Calculated properties

* monoclinic HfO2 (space group P21/c), Ba on Hf's site, net spin 1 μB at charge -1 and 0 μB at charge -2: r²SCAN (remark: one charge is never the lowest (negative U); such values missed their lab check) relaxation energy (charge -1, from the geometry of charge -2) 0.79 eV, Huang Rhys factor (charge -1, from the geometry of charge -2) 32, effective phonon energy (charge -1, along the -1/-2 configuration coordinate) 18 meV, relaxation energy (charge -2, from the geometry of charge -1) 1.43 eV, Huang Rhys factor (charge -2, from the geometry of charge -1) 58, effective phonon energy (charge -2, along the -1/-2 configuration coordinate) 21 meV
* low quartz (silicon(IV) oxide), N in an interstitial position (N_i), net magnetization 0 μB (q = -1), 1 μB (q = -2), metastable geometry for q = -1: r²SCAN (remark: a lower electronic state was found; one charge is never the lowest (negative U); such values missed their lab check) relaxation energy (charge -1, from the geometry of charge -2) 2.63 eV
* 4H-carborundum, Ni in an interstitial position (Ni_i), net magnetization 1 μB (q = +1), 0 μB (q = 0): DD-r2SCAN (remark: such values missed their lab check) relaxation energy (charge +1, from the geometry of charge 0) 0.38 eV, Huang Rhys factor (charge +1, from the geometry of charge 0) 8.4, effective phonon energy (charge +1, along the +1/0 configuration coordinate) 39 meV, relaxation energy (charge 0, from the geometry of charge +1) 0.45 eV, Huang Rhys factor (charge 0, from the geometry of charge +1) 8.9, effective phonon energy (charge 0, along the +1/0 configuration coordinate) 44 meV
* beta-trisilicon tetranitride, substitutional Ge impurity at the Si site (GeSi), net magnetization 0 μB (q = 0), 1 μB (q = -1): HISS (remark: one charge is never the lowest (negative U); from an extrapolated curve; such values missed their lab check) relaxation energy (charge -1, from the geometry of charge 0) 1.50 eV, Huang Rhys factor (charge -1, from the geometry of charge 0) 31
* wurtzite gallium mononitride (space group P6_3mc), pair made of a substitutional Ca impurity at the Ga site and H in an interstitial position (Ca_Ga–H_i), net magnetization 1 μB (q = +1), 0 μB (q = 0): HISS (remark: such values missed their lab check) relaxation energy (charge +1, from the geometry of charge 0) 0.69 eV, Huang Rhys factor (charge +1, from the geometry of charge 0) 18, effective phonon energy (charge +1, along the +1/0 configuration coordinate) 34 meV, relaxation energy (charge 0, from the geometry of charge +1) 0.77 eV, Huang Rhys factor (charge 0, from the geometry of charge +1) 19, effective phonon energy (charge 0, along the +1/0 configuration coordinate) 37 meV
* diamond cubic elemental silicon (space group Fd-3m), substitutional Cu dopant (CuSi), net magnetization 0 μB (q = -1), 1 μB (q = -2): HSE06 (remark: the spin is unsure; such values missed their lab check) relaxation energy (charge -1, from the geometry of charge -2) 0.11 eV, Huang Rhys factor (charge -1, from the geometry of charge -2) 4.9, effective phonon energy (charge -1, along the -1/-2 configuration coordinate) 22 meV, relaxation energy (charge -2, from the geometry of charge -1) 0.11 eV, Huang Rhys factor (charge -2, from the geometry of charge -1) 5.0, effective phonon energy (charge -2, along the -1/-2 configuration coordinate) 21 meV
* indium gallium zinc oxide (space group P2/m), O vacancy (VO), cation-ordered structure, O site coordinated by 3 In + 1 Zn, average distance 2.12 Å, total magnetic moment 1 μB for q = +1 and 0 μB for q = 0, metastable configuration for q = 0: HSE06 (remark: one charge is never the lowest (negative U); such values missed their lab check) relaxation energy (charge +1, from the geometry of charge 0) 1.18 eV, relaxation energy (charge 0, from the geometry of charge +1) 0.87 eV